Simulation summary

## hexagonal RhY2Si3 (space group P6_3/mmc, No. 194), hafnium at the yttrium position (Hf(Y)) (next to 12 Si), 1-in-8 replacement
r2SCAN meta-GGA results
electronic DOS in a window of about ±0.4 eV centered on the Fermi energy: 0.278 states/eV per atom

## cubic InSc7 (space group Fm-3m, No. 225), hafnium at the scandium position (Hf(Sc)) (next to 2 In and 10 Sc), 1-in-28 replacement
r2SCAN-L results
remark: doubtful: the average over energy may be far from the value at the Fermi level itself, and can even change the other way
electronic DOS in a window of about ±0.4 eV centered on the Fermi energy: 1.508 states/eV per atom

## monoclinic Bi5S7 (space group C2/m, No. 12)
DFT (PBEsol) results
electronic DOS in a window of about ±0.4 eV centered on the Fermi energy: 0.305 states/eV per atom

## Ca2AuGa (space group Fm-3m)
r2SCAN meta-GGA results
electronic DOS in a window of about ±0.4 eV centered on the Fermi energy: 0.544 states/eV per atom

## PtAlO4 (space group I41md), neutral Pt vacancy, 24-atom cell
DFT-LDA results
electronic DOS in a window of about ±0.4 eV centered on the Fermi energy: 0.659 states/eV per atom

## tetragonal In2Sr4N (space group I4_1/amd, No. 141)
DFT (PBEsol) results
electronic DOS in a window of about ±0.4 eV centered on the Fermi energy: 0.474 states/eV per atom

## tetragonal AlMnV4 (space group P4/mmm, No. 123), titanium at the vanadium position (Ti(V)) (next to 4 Al, 1 Mn and 9 V), 1-in-16 replacement
HSE06 hybrid DFT results
electronic DOS in a window of about ±0.4 eV centered on the Fermi energy: 0.670 states/eV per atom

## 1T-PdTe2
r2SCAN+D3(BJ) results
electronic DOS in a window of about ±0.4 eV centered on the Fermi energy: 0.426 states/eV per atom

## tetragonal Cu2Pd3W (space group P4/mmm, No. 123), vanadium at the tungsten position, 1-in-4 replacement
r2SCAN meta-GGA results
electronic DOS in a window of about ±0.4 eV centered on the Fermi energy: 0.638 states/eV per atom

## orthorhombic VMoNb2S8 (space group Imm2, No. 44), phosphorus at the sulfur position (P(S)) (site 1 of 4), 1-in-16 replacement
optPBE-vdW results
electronic DOS in a window of about ±0.4 eV centered on the Fermi energy: 0.664 states/eV per atom

## tetragonal Cu4Pd5 (space group I4/mmm, No. 139), neutral interstitial oxygen (O(i)), 27-atom supercell
DFT (PBEsol) results
electronic DOS in a window of about ±0.4 eV centered on the Fermi energy: 0.962 states/eV per atom

## tetragonal Ga3ZnRh4La2 (space group P-4m2, No. 115), aluminum at the zinc position (Al(Zn)), 1-in-4 replacement
HSE06 hybrid DFT results
electronic DOS in a window of about ±0.4 eV centered on the Fermi energy: 0.394 states/eV per atom

## orthorhombic AuPdLa2Mg4 (space group Amm2, No. 38), platinum at the gold position (Pt(Au)), 1-in-4 replacement
OFR2 results
electronic DOS in a window of about ±0.4 eV centered on the Fermi energy: 0.609 states/eV per atom

## cubic SnSc3O (space group Pm-3m, No. 221)
r2SCAN meta-GGA results
electronic DOS in a window of about ±0.4 eV centered on the Fermi energy: 0.930 states/eV per atom

## rhombohedral Bi (space group R-3m, No. 166), substitutional yttrium atom (Y(Bi)), 1-in-32 replacement
r2SCAN meta-GGA results
remark: doubtful
electronic DOS in a window of about ±0.4 eV centered on the Fermi energy: 0.176 states/eV per atom

## TaS2 (space group R-3m), Zn substituting for Ta, 25% Zn
rev-vdW-DF2 results
electronic DOS in a window of about ±0.4 eV centered on the Fermi energy: 0.576 states/eV per atom

## monoclinic Ag5Zr (space group C2/m, No. 12)
SOGGA11 results
electronic DOS in a window of about ±0.4 eV centered on the Fermi energy: 0.448 states/eV per atom

## monoclinic Pt8LaSr3 (space group Cm, No. 8), neutral missing platinum atom (V(Pt)) (site 1 of 4), 36-atom supercell
MGGAC results
electronic DOS in a window of about ±0.4 eV centered on the Fermi energy: 0.539 states/eV per atom

## tetragonal SnRh6Cr (space group P4/mmm, No. 123), lead at the tin position (Pb(Sn)), 1-in-4 replacement
r2SCAN meta-GGA results
electronic DOS in a window of about ±0.4 eV centered on the Fermi energy: 0.873 states/eV per atom
spin polarization near the Fermi level: 21.10 %
total spin moment per cell: 4.141 Bohr magnetons
highest spin moment of any atom: 2.369 Bohr magnetons

## tetragonal Sn2Sc5Sb (space group I4/mcm, No. 140), neutral antimony on the tin site (Sb(Sn)), 32-atom supercell
r2SCAN+SOC results
electronic DOS in a window of about ±0.4 eV centered on the Fermi energy: 1.064 states/eV per atom

## tetragonal MoW6Ta (space group P4/mmm, No. 123), niobium at the tantalum position (Nb(Ta)), 1-in-4 replacement
DFT (PBEsol) results
electronic DOS in a window of about ±0.4 eV centered on the Fermi energy: 0.427 states/eV per atom

## tetragonal W3V2Ta (space group P4/mmm, No. 123), neutral missing vanadium atom (Va(V)), 24-atom supercell
BEEF-vdW results
electronic DOS in a window of about ±0.4 eV centered on the Fermi energy: 0.884 states/eV per atom

## YFe4Ni8 (space group C2/m), neutral O interstitial, 26-atom cell
HISS results
electronic DOS in a window of about ±0.4 eV centered on the Fermi energy: 0.153 states/eV per atom
spin polarization near the Fermi level: 33.40 %
total spin moment per cell: 36.33 Bohr magnetons
highest spin moment of any atom: 3.380 Bohr magnetons

## Mn3Si (space group Fm-3m)
DFT-LDA results
electronic DOS in a window of about ±0.4 eV centered on the Fermi energy: 1.088 states/eV per atom
spin polarization near the Fermi level: 48.81 %
highest spin moment of any atom: 1.955 Bohr magnetons
experiment: ordered moment = 1.72 μB (DO3, for Mn, B site)

## orthorhombic Sn4Zn3CuBa2 (space group C222, No. 21), germanium at the tin position (Ge(Sn)) (site 1 of 3), 1-in-12 replacement
r2SCAN meta-GGA results
electronic DOS in a window of about ±0.4 eV centered on the Fermi energy: 0.318 states/eV per atom

## monoclinic YCa2SrSe4 (space group P2/m, No. 10), neutral missing strontium atom (V(Sr)), 32-atom supercell
MS-B86bl results
electronic DOS in a window of about ±0.4 eV centered on the Fermi energy: 0.206 states/eV per atom

## zeta-Sn3Cu10 (space group P6_3/m, No. 176), gold at the copper position (Au(Cu)) (site 1 of 4), 1-in-20 replacement
r2SCAN meta-GGA results
electronic DOS in a window of about ±0.4 eV centered on the Fermi energy: 0.217 states/eV per atom

## tetragonal V3B2 (space group P4/mbm, No. 127), indium at the vanadium position (In(V)) (6-fold site), 1-in-18 replacement
r2SCAN+SOC results
electronic DOS in a window of about ±0.4 eV centered on the Fermi energy: 0.415 states/eV per atom

## cubic WN (space group Pm-3m, No. 221)
rMS-RPBEl results
electronic DOS in a window of about ±0.4 eV centered on the Fermi energy: 0.283 states/eV per atom

## rhombohedral V3Ta2Hf2C7 (space group R3m, No. 160), nitrogen at the carbon position (N(C)) (site 5 of 7), with 4.76% nitrogen
HSE06 hybrid DFT results
remark: doubtful: the cells may differ in a second way, such as a distortion that only some of them made, so their differences needn't come from the stated change
electronic DOS in a window of about ±0.4 eV centered on the Fermi energy: 0.216 states/eV per atom

## tetragonal AlGa6Mg (space group P4/mmm, No. 123), tin at the gallium position (Sn(Ga)) (next to 8 Ga and 4 Mg), with 16.7% tin
r2SCAN meta-GGA results
electronic DOS in a window of about ±0.4 eV centered on the Fermi energy: 0.369 states/eV per atom

## tetragonal Al9Cu2Ir (space group P4/mmm, No. 123), neutral aluminum on the copper site (Al(Cu)), 48-atom supercell
r2SCAN meta-GGA results
electronic DOS in a window of about ±0.4 eV centered on the Fermi energy: 0.334 states/eV per atom